With revPBE+D3, we obtain for Sb at the Sn position in SnGe2O6 [C2/c] (1 in 4) (remark: doubtful: it includes the strain energy of another functional's geometry) a ΔE_sub of 1.69 eV.
Calculations on Sb at the S position (site 1 of 2) in molybdenum sulfide selenide (MoSeS) [P-3m1] (1 in 12) with LDA yield a ΔE_sub of 2.52 eV.
With r2SCAN, we obtain for As at the Sn position in ordered Sn0.25Si0.75 [P-4m2] (1 in 8) a ΔE_sub of 0.20 eV.
Calculations on Nb at the Hf position in HfTi2N3 [P-3m1] (1 in 4) with PET-MAD-S 1.6 (machine-learned potential) yield a ΔE_sub of 1.46 eV.
With PBE, we obtain for Sb substituting for Ti in BaTiO3 [Amm2] (1 in 6) (remark: doubtful: it includes the strain energy of another functional's geometry) a ΔE_sub of 6.10 eV.
With PBEsol, we obtain for As at the P position in ordered GaSb0.5P0.5 [P-4m2] (1 in 8) a ΔE_sub of 0.02 eV.
With SevenNet-0 (machine-learned potential), we obtain for N at the F position in disilver fluoride (Ag2F) [P-3m1] (1 in 9) a ΔE_sub of 5.70 eV.
With PBE, we obtain for Al at the Si position (site 2 of 3) in ordered Ge1.5Si1.5N4 [Pm] (1 in 6) (remark: doubtful: it includes the strain energy of another functional's geometry) a ΔE_sub of 0.92 eV.
Calculations on Y at the Zr position in zirconium dioxide (ZrO2) [P4_2/nmc] (1 in 8) with PET-OMat-S+D3(BJ) (machine-learned potential) yield a ΔE_sub of 2.07 eV.
With r2SCAN, we obtain for As at the Te position (next to 3 W) in NbWTe4 [P-6m2] (1 in 16) (remark: doubtful: it includes the strain energy of another functional's geometry) a ΔE_sub of 0.68 eV.
Calculations on C at the N position (4-fold site) in BaSiN2 [P2_1/c] (1 in 16) with MACE-MPA-0 (machine-learned potential) yield a ΔE_sub of 2.83 eV.
With r2SCAN, we obtain for Sb substituting for Cd (site 4 of 4) in MgCd4ZnTe6 [Cm] (1 in 12) (remark: doubtful: it includes the strain energy of another functional's geometry) a ΔE_sub of 2.47 eV.
With PET-OMat-S (machine-learned potential), we obtain for Se substituting for S (4-fold site) in Cs2S3 [Cc] (1 in 18) a ΔE_sub of 0.03 eV.
With MACE-MPA-0 (machine-learned potential), we obtain for Ge at the Si position (next to 6 Co, 1 Rh and 6 Si) in RhCo3Si4 [R3] (1 in 16) a ΔE_sub of 0.81 eV.
Calculations on Si at the Sb position in Nb6BiSb [Pm-3] (1 in 4) with PET-MAD-S 1.6 (machine-learned potential) yield a ΔE_sub of -0.13 eV.
Calculations on P substituting for C in Sr2Sc2CAs2 [P-6m2] (1 in 4) with LDA (remark: doubtful: it includes the strain energy of another functional's geometry) yield a ΔE_sub of -3.27 eV.
With PBE, we obtain for As at the Se position (site 1 of 2) in ordered GeS0.25Se0.5Te0.25 [R3m] (1 in 8) a ΔE_sub of 0.82 eV.
With PBE, we obtain for Ga substituting for Si (site 2 of 2) in 4H-SiC [P63mc] (1 in 16) (remark: doubtful: it includes the strain energy of another functional's geometry) a ΔE_sub of 2.55 eV.
With r2SCAN+D3(BJ), we obtain for Nb at the W position (site 3 of 3) in TaW3S8 [Pmm2] (1 in 6) a ΔE_sub of -0.90 eV.
With r2SCAN, we obtain for W at the Nb position in ZrNbC2 [R-3m] (1 in 7) a ΔE_sub of 1.55 eV.
Calculations on Cr at the Mo position in a sheet of ordered W0.5Mo0.5O2 (1 in 6) with PBEsol (remark: doubtful) yield a ΔE_sub of 0.62 eV.
With LDA, we obtain for In substituting for Ga (site 1 of 4) in Ga6AsSb5 [Pmm2] (1 in 12) (remark: doubtful: it includes the strain energy of another functional's geometry) a ΔE_sub of 0.21 eV.
With PBEsol, we obtain for As substituting for Ge in Co4GeSi3 [R3] (1 in 4) a ΔE_sub of 0.43 eV.
With LDA, we obtain for P substituting for Ge (site 1 of 3) in Ge3Si [P-6m2] (1 in 24) a ΔE_sub of 0.22 eV.
Calculations on Sn substituting for Al in MoAlB [C2/c] (1 in 10) with PET-MAD-S 1.6 (machine-learned potential) yield a ΔE_sub of 1.88 eV.
Calculations on F at the O position (next to 1 Ge and 2 Si) in ordered Ge0.5Si0.5O2 [Cmmm] (1 in 16) with SevenNet-0+D3(BJ) (machine-learned potential) yield a ΔE_sub of 0.81 eV.
With PBE, we obtain for As at the Si position (site 6 of 7) in ordered Ge0.3Si0.7 [Cm] (1 in 21) a ΔE_sub of 0.50 eV.
With r2SCAN+rVV10, we obtain for Ta substituting for Sn in Ba2SnTiO6 [Fm-3m] (1 in 4) (remark: doubtful: it includes the strain energy of another functional's geometry) a ΔE_sub of -3.43 eV.
Calculations on O at the N position in actinium nitride (AcN) [P6_3mc] (1 in 24) with MACE-MPA-0 (machine-learned potential) yield a ΔE_sub of -3.81 eV.
With r2SCAN+rVV10, we obtain for Zr at the Ti position in HfTiCO [R3m] (1 in 7) (remark: doubtful: it includes the strain energy of another functional's geometry) a ΔE_sub of -0.02 eV.
Calculations on Sn at the Ga position in ordered CuGa0.5Al0.5O2 [P-3m1] (1 in 4) with revPBE (remark: doubtful: it includes the strain energy of another functional's geometry) yield a ΔE_sub of 2.91 eV.
With PBEsol, we obtain for Ge at the Ga position in Hf2GaSb3 [P-4m2] (1 in 4) a ΔE_sub of -0.03 eV.